Calculated properties

* ordered In₀.₂₅Al₀.₇₅P₀.₅As₀.₅ (P4̄m2), +2% [110] uniaxial strain: PBEsol (remark: without LO-TO splitting) highest zone-center phonon frequency 412 cm-1
* Ga2O3 (Pbcn), +0.5% biaxial strain in the (010) plane: MACE-MPA-0 (machine-learned potential) (remark: without LO-TO splitting) highest zone-center phonon frequency 672 cm-1; vs experiment: unstrained Ga2O3 (β, C2/m): highest zone-centre phonon = 766.7 cm⁻¹ (298 K, Ag(10), highest Raman-active mode)
* Y₃GaAlN₅ (I4mm): PET-OMat-S (machine-learned potential) (remark: without LO-TO splitting) highest zone-center phonon frequency 661 cm-1
* Cd₃STe₂ (Imm2), biaxial ε∥ = -2%, (001) plane: AM05 (remark: without LO-TO splitting) highest zone-center phonon frequency 279 cm-1
* LiPbF3 (R3m): PBEsol (remark: without LO-TO splitting) highest zone-center phonon frequency 423 cm-1
* CuCdSn₂Sb₄ (I4̄): PBEsol (remark: without LO-TO splitting) highest zone-center phonon frequency 202 cm-1
* SrPdBr₆ (R3̄): N12 (remark: without LO-TO splitting) highest zone-center phonon frequency 235 cm-1
* InSbS3 (Pmn21): rVV10 (remark: without LO-TO splitting) highest zone-center phonon frequency 317 cm-1